Calculations on the isolated neutral Ti–Pt diatomic system (lowest-energy state found, with respect to the isolated atoms) with scalar-relativistic CCSD(T) (remark: not checked against measurements; lacks spin-orbit coupling, which matters here) yield an interaction potential at an internuclear distance of 1 Å of 141.7 eV, an interaction potential at an internuclear distance of 1.1 Å of 85.77 eV, an interaction potential at an internuclear distance of 1.2 Å of 51.50 eV, an interaction potential at an internuclear distance of 1.3 Å of 30.11 eV, an interaction potential at an internuclear distance of 1.4 Å of 16.34 eV and an interaction potential at an internuclear distance of 1.5 Å of 7.786 eV.
With scalar-relativistic MP2, we obtain for an isolated pair of neutral Hf and Pt atoms (lowest electronic state found, relative to the separate atoms) (remark: not checked against measurements; lacks spin-orbit coupling, which matters here; far from CCSD(T), as second order isn't enough) an interaction potential at an internuclear distance of 1.6 Å of 8.082 eV, an interaction potential at an internuclear distance of 1.8 Å of -2.407 eV and an interaction potential at an internuclear distance of 2 Å of -6.142 eV.
With scalar-relativistic PBE0, we obtain for the isolated neutral Y–Hf diatomic system (lowest-energy state found, with respect to the isolated atoms) (remark: not checked against measurements; lacks spin-orbit coupling, which matters here) an interaction potential at an internuclear distance of 1.8 Å of 5.070 eV, an interaction potential at an internuclear distance of 2 Å of 0.822 eV, an interaction potential at an internuclear distance of 2.2 Å of -0.794 eV and an interaction potential at an internuclear distance of 2.4 Å of -1.293 eV.
Calculations on the isolated neutral Ca–Ti diatomic system (lowest-energy state found, with respect to the isolated atoms) with scalar-relativistic PBE0 (remark: not checked against measurements) yield an interaction potential at an internuclear distance of 1.1 Å of 52.42 eV, an interaction potential at an internuclear distance of 1.2 Å of 35.02 eV, an interaction potential at an internuclear distance of 1.3 Å of 23.35 eV, an interaction potential at an internuclear distance of 1.4 Å of 15.47 eV, an interaction potential at an internuclear distance of 1.5 Å of 10.21 eV and an interaction potential at an internuclear distance of 1.6 Å of 6.805 eV.
Calculations on the isolated neutral He–Cd diatomic system (lowest-energy state found, with respect to the isolated atoms) with scalar-relativistic LDA (remark: not checked against measurements) yield an interaction potential at an internuclear distance of 0.07 Å of 11191.5 eV, an interaction potential at an internuclear distance of 0.1 Å of 6493.4 eV, an interaction potential at an internuclear distance of 0.125 Å of 4479.4 eV, an interaction potential at an internuclear distance of 0.15 Å of 3254.0 eV, an interaction potential at an internuclear distance of 0.2 Å of 1925.8 eV and an interaction potential at an internuclear distance of 0.25 Å of 1251.7 eV.
Calculations on the isolated neutral Ti–Tl diatomic system (lowest-energy state found, with respect to the isolated atoms) with scalar-relativistic ωB97M-V (remark: not checked against measurements; lacks spin-orbit coupling, which matters here) yield an interaction potential at an internuclear distance of 1 Å of 181.6 eV, an interaction potential at an internuclear distance of 1.1 Å of 120.1 eV, an interaction potential at an internuclear distance of 1.2 Å of 80.80 eV, an interaction potential at an internuclear distance of 1.3 Å of 54.86 eV, an interaction potential at an internuclear distance of 1.4 Å of 37.50 eV and an interaction potential at an internuclear distance of 1.5 Å of 25.77 eV.
With scalar-relativistic Hartree-Fock, we obtain for the isolated neutral Cr–Cs diatomic system (lowest-energy state found, with respect to the isolated atoms) (remark: not checked against measurements) an interaction potential at an internuclear distance of 0.3 Å of 8252.6 eV, an interaction potential at an internuclear distance of 0.35 Å of 5588.7 eV, an interaction potential at an internuclear distance of 0.4 Å of 3943.0 eV, an interaction potential at an internuclear distance of 0.45 Å of 2848.8 eV, an interaction potential at an internuclear distance of 0.5 Å of 2060.0 eV and an interaction potential at an internuclear distance of 0.6 Å of 1119.3 eV.
With scalar-relativistic MP2, we obtain for the isolated neutral Ir–Pb diatomic system (lowest-energy state found, with respect to the isolated atoms) (remark: not checked against measurements) an interaction potential at an internuclear distance of 0.45 Å of 8221.9 eV, an interaction potential at an internuclear distance of 1 Å of 376.1 eV and an interaction potential at an internuclear distance of 1.1 Å of 240.9 eV.
Calculations on an isolated pair of neutral Be and Au atoms (lowest electronic state found, relative to the separate atoms) with scalar-relativistic r²SCAN (remark: not checked against measurements) yield an interaction potential at an internuclear distance of 1.6 Å of -0.651 eV and an interaction potential at an internuclear distance of 1.8 Å of -2.379 eV.
With scalar-relativistic MP2, we obtain for the isolated neutral Br–Sb diatomic system (lowest-energy state found, with respect to the isolated atoms) (remark: not checked against measurements) an interaction potential at an internuclear distance of 1.6 Å of 17.28 eV, an interaction potential at an internuclear distance of 1.8 Å of 5.674 eV, an interaction potential at an internuclear distance of 2 Å of 0.396 eV, an interaction potential at an internuclear distance of 2.2 Å of -1.782 eV and an interaction potential at an internuclear distance of 2.4 Å of -2.467 eV.
Calculations on the isolated neutral Ar–Ca diatomic system (lowest-energy state found, with respect to the isolated atoms) with scalar-relativistic PBE0 (remark: not checked against measurements) yield an interaction potential at an internuclear distance of 1.8 Å of 6.252 eV, an interaction potential at an internuclear distance of 2 Å of 3.121 eV, an interaction potential at an internuclear distance of 2.2 Å of 1.622 eV, an interaction potential at an internuclear distance of 2.4 Å of 0.913 eV, an interaction potential at an internuclear distance of 2.6 Å of 0.566 eV and an interaction potential at an internuclear distance of 2.8 Å of 0.378 eV.
With scalar-relativistic r²SCAN, we obtain for the isolated neutral Si–In diatomic system (lowest-energy state found, with respect to the isolated atoms) (remark: not checked against measurements) an interaction potential at an internuclear distance of 0.25 Å of 7420.5 eV, an interaction potential at an internuclear distance of 0.3 Å of 4933.1 eV, an interaction potential at an internuclear distance of 0.35 Å of 3434.4 eV, an interaction potential at an internuclear distance of 0.4 Å of 2419.0 eV, an interaction potential at an internuclear distance of 0.45 Å of 1739.1 eV and an interaction potential at an internuclear distance of 0.5 Å of 1281.8 eV.
With scalar-relativistic CCSD(T), we obtain for the isolated neutral Ni–Y diatomic system (lowest-energy state found, with respect to the isolated atoms) (remark: not checked against measurements) an interaction potential at an internuclear distance of 1.8 Å of -1.272 eV and an interaction potential at an internuclear distance of 2 Å of -2.429 eV.
Calculations on the isolated neutral Br–Zr diatomic system (lowest-energy state found, with respect to the isolated atoms) with scalar-relativistic r²SCAN (remark: not checked against measurements) yield an interaction potential at an internuclear distance of 0.3 Å of 8853.7 eV, an interaction potential at an internuclear distance of 0.35 Å of 5939.5 eV, an interaction potential at an internuclear distance of 0.4 Å of 4122.1 eV, an interaction potential at an internuclear distance of 0.45 Å of 2986.9 eV, an interaction potential at an internuclear distance of 0.5 Å of 2197.8 eV and an interaction potential at an internuclear distance of 0.6 Å of 1170.0 eV.
Calculations on the isolated neutral Na–Pb diatomic system (lowest-energy state found, with respect to the isolated atoms) with scalar-relativistic ωB97M-V (remark: not checked against measurements) yield an interaction potential at an internuclear distance of 0.25 Å of 8608.9 eV, an interaction potential at an internuclear distance of 0.3 Å of 5539.2 eV, an interaction potential at an internuclear distance of 0.35 Å of 3746.2 eV, an interaction potential at an internuclear distance of 0.4 Å of 2629.5 eV, an interaction potential at an internuclear distance of 0.45 Å of 1888.6 eV and an interaction potential at an internuclear distance of 0.5 Å of 1378.1 eV.
Calculations on the isolated neutral Sc–Xe diatomic system (lowest-energy state found, with respect to the isolated atoms) with scalar-relativistic CCSD(T) (remark: not checked against measurements) yield an interaction potential at an internuclear distance of 1.5 Å of 33.89 eV, an interaction potential at an internuclear distance of 1.6 Å of 24.49 eV, an interaction potential at an internuclear distance of 1.8 Å of 12.53 eV, an interaction potential at an internuclear distance of 2 Å of 6.588 eV, an interaction potential at an internuclear distance of 2.2 Å of 3.412 eV and an interaction potential at an internuclear distance of 2.4 Å of 1.799 eV.
Calculations on the isolated neutral H–Co diatomic system (lowest-energy state found, with respect to the isolated atoms) with scalar-relativistic Hartree-Fock (remark: not checked against measurements) yield an interaction potential at an internuclear distance of 1.2 Å of 1.175 eV.
Calculations on the isolated neutral Al–Ga diatomic system (lowest-energy state found, with respect to the isolated atoms) with scalar-relativistic Hartree-Fock (remark: not checked against measurements) yield an interaction potential at an internuclear distance of 0.2 Å of 7705.4 eV, an interaction potential at an internuclear distance of 0.25 Å of 4859.1 eV, an interaction potential at an internuclear distance of 0.3 Å of 3179.8 eV, an interaction potential at an internuclear distance of 0.35 Å of 2156.0 eV, an interaction potential at an internuclear distance of 0.4 Å of 1501.0 eV and an interaction potential at an internuclear distance of 0.45 Å of 1077.4 eV.
Calculations on the isolated neutral Se–Zr diatomic system (lowest-energy state found, with respect to the isolated atoms) with scalar-relativistic r²SCAN (remark: not checked against measurements) yield an interaction potential at an internuclear distance of 0.3 Å of 8622.7 eV, an interaction potential at an internuclear distance of 0.35 Å of 5806.1 eV, an interaction potential at an internuclear distance of 0.4 Å of 4017.9 eV, an interaction potential at an internuclear distance of 0.45 Å of 2896.3 eV, an interaction potential at an internuclear distance of 0.5 Å of 2146.6 eV and an interaction potential at an internuclear distance of 0.6 Å of 1140.3 eV.
Calculations on an isolated pair of neutral O and Si atoms (lowest electronic state found, relative to the separate atoms) with scalar-relativistic Hartree-Fock (remark: not checked against measurements) yield an interaction potential at an internuclear distance of 0.1 Å of 8492.0 eV, an interaction potential at an internuclear distance of 0.125 Å of 5967.1 eV, an interaction potential at an internuclear distance of 0.15 Å of 4416.7 eV, an interaction potential at an internuclear distance of 0.2 Å of 2672.2 eV, an interaction potential at an internuclear distance of 0.25 Å of 1727.7 eV and an interaction potential at an internuclear distance of 0.3 Å of 1153.2 eV.
Calculations on the isolated neutral V–Zr diatomic system (lowest-energy state found, with respect to the isolated atoms) with scalar-relativistic Hartree-Fock (remark: not checked against measurements) yield an interaction potential at an internuclear distance of 0.6 Å of 889.8 eV, an interaction potential at an internuclear distance of 0.7 Å of 527.6 eV, an interaction potential at an internuclear distance of 0.8 Å of 310.9 eV, an interaction potential at an internuclear distance of 0.9 Å of 186.2 eV, an interaction potential at an internuclear distance of 1 Å of 116.2 eV and an interaction potential at an internuclear distance of 1.1 Å of 73.03 eV.
With scalar-relativistic ωB97M-V, we obtain for the isolated neutral N–Os diatomic system (lowest-energy state found, with respect to the isolated atoms) (remark: not checked against measurements) an interaction potential at an internuclear distance of 0.2 Å of 8347.3 eV, an interaction potential at an internuclear distance of 0.25 Å of 5118.8 eV, an interaction potential at an internuclear distance of 0.3 Å of 3333.9 eV, an interaction potential at an internuclear distance of 0.35 Å of 2233.5 eV, an interaction potential at an internuclear distance of 0.4 Å of 1539.8 eV and an interaction potential at an internuclear distance of 0.45 Å of 1093.6 eV.
With scalar-relativistic MP2, we obtain for an isolated pair of neutral Cs and Os atoms (lowest electronic state found, relative to the separate atoms) (remark: not checked against measurements; lacks spin-orbit coupling, which matters here) an interaction potential at an internuclear distance of 2 Å of 2.077 eV, an interaction potential at an internuclear distance of 2.2 Å of 0.418 eV, an interaction potential at an internuclear distance of 2.4 Å of -0.495 eV and an interaction potential at an internuclear distance of 2.6 Å of -0.971 eV.
Calculations on the isolated neutral Re–Bi diatomic system (lowest-energy state found, with respect to the isolated atoms) with scalar-relativistic CCSD(T) (remark: not checked against measurements; lacks spin-orbit coupling, which matters here) yield an interaction potential at an internuclear distance of 1.2 Å of 157.8 eV, an interaction potential at an internuclear distance of 1.3 Å of 104.5 eV, an interaction potential at an internuclear distance of 1.4 Å of 69.70 eV, an interaction potential at an internuclear distance of 1.5 Å of 46.91 eV, an interaction potential at an internuclear distance of 1.6 Å of 30.84 eV and an interaction potential at an internuclear distance of 1.8 Å of 11.93 eV.